{"compound": "atomic F adsorbed on chlorinated monoclinic HfO2(-111), with 2.3 terminal Cl and 6.9 bridging Cl per nm²", "system": "surface coverage 0.76 /nm²", "method": "HSE06-D3//r2SCAN+rVV10", "remark": "not checked against measurements", "electronic adsorption energy ΔE_ads, exothermic negative [eV]": -2.80, "E_ads (vs. ½ F₂) [eV]": -2.03}
{"compound": "octafluorocyclobutane adsorbed on α-cristobalite SiO2(101) with 2.4 OSiMe3 and 2.4 OH per nm²", "system": "associative (non-dissociative) adsorption at 0.61 nm⁻²", "method": "ωB97M-V//r2SCAN+rVV10", "remark": "not checked against measurements; distant slab atoms move, so it may depend on the cell's size; one of several forms of this termination", "electronic adsorption energy ΔE_ads, exothermic negative [eV]": -0.38}
{"compound": "SiH3(NMe2) adsorbed on bare monoclinic ZrO2(-111)", "system": "associative (non-dissociative) adsorption at 0.75 nm⁻²", "method": "RPA+rSE@PBEsol//r2SCAN+rVV10", "remark": "not checked against measurements", "electronic adsorption energy ΔE_ads, exothermic negative [eV]": -1.70}
{"compound": "CO2 adsorbed on β-Si3N4(0001) with 6.0 NH2 and 6.0 NH per nm²", "system": "coverage 0.67 per nm², intact", "method": "RPBE-D3//r2SCAN+rVV10", "remark": "not checked against measurements", "electronic adsorption energy ΔE_ads, exothermic negative [eV]": -0.25}
{"compound": "Ru(C6H6)(tmm) adsorbed on Ru(0001)", "system": "tmm: trimethylenemethane", "method": "RPBE//rev-vdW-DF2", "remark": "the same calculation in rev-vdW-DF2 missed its lab check", "adsorbate binding energy (negative = attractive) [eV]": 0.19, "E_f [reference phases: Ru(s), CH₄(g), H₂(g)] [eV]": 13.58}
{"compound": "Sr(C5Me5)2 adsorbed on hydroxylated α-Al2O3(0001), with 15.3 bridging OH per nm²", "system": "associative (non-dissociative) adsorption at 0.73 nm⁻²", "method": "RPBE-D3//r2SCAN+rVV10", "remark": "not checked against measurements", "electronic adsorption energy ΔE_ads, exothermic negative [eV]": -1.17}
{"compound": "Mo(C₆H₆)₂ adsorbed on the Mo(110) surface precovered with 1.7 × 10^14 C₆H₆/cm²", "system": "in-plane cell area 1.75 nm²", "method": "rev-vdW-DF2", "remark": "this method missed its lab check on clean surfaces", "adsorbate binding energy (negative = attractive) [eV]": -1.54, "E_ads − E_ads(clean surface), positive if weaker [eV]": 0.49}
{"compound": "cyclo[CH2CH2CH2CHCH] adsorbed on Si/Ti-terminated C54-TiSi2(131) (axes a < b < c)", "method": "rev-vdW-DF2", "remark": "this method missed its lab check", "adsorbate binding energy (negative = attractive) [eV]": -1.27, "energy of formation from CH₄(g) and H₂(g) [eV]": 3.54}
{"compound": "SiH(NMe2)3 adsorbed on bare anatase TiO2(101)", "system": "coverage 0.86 per nm², intact", "method": "HSE06-D3//r2SCAN+rVV10", "remark": "not checked against measurements; at best metastable, as a reacted form is lower in r2SCAN+rVV10", "electronic adsorption energy ΔE_ads, exothermic negative [eV]": -1.63}
{"compound": "Ta(NMe2)5 adsorbed on Si(100)-(2×1), with one OH and one H on each dimer, and every OH on the same side of the row", "system": "coverage 0.85 per nm², intact", "method": "ωB97M-V//r2SCAN+rVV10", "remark": "not checked against measurements", "electronic adsorption energy ΔE_ads, exothermic negative [eV]": -1.08}
{"compound": "CH₃C(CH₃)O* on Si/Ti-terminated Ti₅Si₃(0001)", "method": "rev-vdW-DF2", "remark": "this method missed its lab check; the program warned about an electronic state", "adsorbate binding energy (negative = attractive) [eV]": -2.72, "reaction energy to form it from the gases CH₄, H₂O and H₂ [eV]": 0.14}